Simulation summary

ordered Ni₂Ge₀.₅Si₀.₅ in C2/m, No. 12, same cell size and shape as Pt₄GeSi / DFT-PBE / density of states within about 0.2 eV of the Fermi level 0.608 states/eV per atom
GeHf₃O₈ in P312, No. 149 / PBE0@PBE / calculated band gap 6.96 eV
B₂NP in P3m1, No. 156 / PBE0 / calculated smallest direct gap 2.539 eV
WMoO₅ in I4mm, No. 107, under 5 GPa / PET-OMAD-S (machine-learned potential) / volume 16.8 Å³/atom
SnSi11 in P3m1 / DFT-r2SCAN (remark: doubtful) / density of states within about 0.4 eV of the Fermi level 0.055 states/eV per atom
YSc2InN4 in R3m / DFT-PBEsol / hole mass (harmonic mean over directions) 0.404 m_e
tetragonal PbTiO3 in P4mm / GW (G0W0@LDA) / calculated smallest direct gap 3.748 eV
Cu₅Ni in C2/m, No. 12, ε_biax = -2.25% in the (001) plane, all other strains zero / DFT-PBEsol / density of states within about 0.2 eV of the Fermi level 0.399 states/eV per atom / energy relative to the unstrained cell 16.87 meV/atom / mean in-plane stress, positive in tension -11.00 GPa